DFT results

Within r2SCAN+D4, TaXeF7 in P1 is found to have a crystal lattice energy of 74.9 kJ mol⁻¹.